DFT results

At the HSE06 level, the (100) surface of CdHgTe2 (Pnma) (11.6 Å film) shows an ionization energy of 5.63 eV.
According to MS-PBEl, the (010) face of Cd₂SSe (Pmmn, no. 59) (11.0 Å film) has an ionization energy of 5.01 eV.
At the rVV10 level, a sheet of HfTiS4 (C2/m) (1 layer) shows an ionization energy of 6.26 eV.
At the AM05 level, the (10-10) face of CsKNa₂Te₂ (P-3m1, no. 164) (9.3 Å film) shows an ionization energy of 3.45 eV.
At the r2SCAN+rVV10 level, a sheet of N₂SI₂ (P2₁/c, no. 14) (2 layers) shows an ionization energy of 5.73 eV.
According to PBEsol, the (11-20) face of RhAl₃S₆ (R-3, no. 148) (12.0 Å film) has an ionization energy of 6.25 eV.
According to LAK, the (100) face of RbCaCl₃ (rubidium calcium chloride) (P4/mbm, no. 127) (11.0 Å film) has an ionization energy of 7.47 eV.
According to HSE12s, the (110) face of full-Heusler Sr₂AuBi (13.9 Å film) has an ionization energy of 3.19 eV.